| formula | system | method | remark | Ge 3d5/2 core ionization energy (relative to the vacuum level of the surface with no adsorbate, calibrated using one experimental peak) [eV] | Ge 3d5/2 relative binding energy (substrate line set to zero) [eV] |
|---|---|---|---|---|---|
| bare Ge(100), with buckled dimers (p(2×2)) | surface Ge atom (bonded to 3 Ge, and to N of the adsorbate; 0.4 Å below the adsorbate-free surface's top heavy atom) beside the adsorbed product of the step Ta(NMe2)5 → Ta(NMe2)4* + NMe2*, coverage 0.78 per nm² | HSE06 ΔSCF on r2SCAN+rVV10 geometries | its lab check passed, but had no case like this; a 3p hole stands in for the 3d one; the product may have lower forms | 34.04 | 0.21 |